* Ni3InAs (space group Pmmn): r2SCAN width of hyperbolic range 0.00 eV, mean interband ε2 from 800 to 2500 nm 34
* Bi2MgSnO6 (space group P21/c): r²SCAN shifted to the HSE06 gap + SOC refractive index at long wavelengths 2.38, electronic permittivity 5.66, refractive index at 589 nm 2.50, birefringence at long wavelengths 0.062, birefringence at 589 nm 0.070, Abbe number 14
* AgCuO8S2 (space group #148): r²SCAN+U other spins edge below the valence band top 0.09 eV, other spins edge above the conduction band bottom 3.69 eV
* Fe4NiTa (space group #216): r2SCAN (remark: metallic, and in good metals electrons carry most of the heat) bulk over shear modulus 1.94, longitudinal sound speed 5.56 km/s, transverse sound speed 3.07 km/s, mean sound speed 3.42 km/s, Debye temperature 439 K, minimum lattice thermal conductivity 1.2 W/(m K)
* BiS7Sn4 (space group #8): r²SCAN+rVV10 elastic constant (C11) 50.1 GPa, elastic constant (C12) 36.1 GPa, elastic constant (C13) 25.0 GPa, elastic constant (C22) 72.0 GPa, elastic constant (C23) 33.7 GPa, elastic constant (C33) 46.5 GPa
* Co12Si7Zr2 (space group #174): r2SCAN electrons per atom (filled shells, Zr 4d) 3.1, band centre from the Fermi level (filled shells, Zr 4d) -2.68 eV, electrons per atom (filled shells, Co 3d) 8.0, band centre from the Fermi level (filled shells, Co 3d) -2.06 eV, electrons per atom (filled shells, Si 3p) 3.0, band centre from the Fermi level (filled shells, Si 3p) -4.13 eV
* BaDyLiTe3 (space group #63): r²SCAN+rVV10 (remark: 4f levels left out) computed band gap 1.2 eV
* TiTaPt2 (space group P4/mmm): r2SCAN colour CIELAB (L*) 81, colour CIELAB (a*) 0.00, colour CIELAB (b*) 6, colour CIELAB (C*) 6
* Fr2LiIr(CN)6 (space group Fm-3m): r2SCAN distance to the next valence band 0.00 eV
* CuSn (space group Pnma): r2SCAN states at the Fermi level 0.30 per eV per atom
* BaY4Al5 (space group P4/mmm): r2SCAN reflectance (450 nm) 57 %, reflectance (550 nm) 59 %, reflectance (633 nm) 60 %, reflectance (650 nm) 60 %
* FeHf3Sc3Te2 (space group #38): r2SCAN log moment slope with log volume 2.64, hydrostatic bulk modulus 88.9 GPa